According to r2SCAN+rVV10, a vacuum-separated ZrO$_2$ (101) slab containing 6 cation planes and constructed from the tetragonal structure (space group P42/nmc) (indexed on a 3.6 × 3.6 × 5.2 Å cell, with 2 H2O taken up on each face, doped with 1 Si for Zr per 45 Å² cell, dopants in the outermost cation layer) (remark: not checked against measurements) has a mean effective coordination number of Si of 4.0, a mean bond length of Si of 1.666 Å, a mean Bader charge of Si of 3.21 e and a mean change in the bond vectors far from the dopants of 0.02 Å.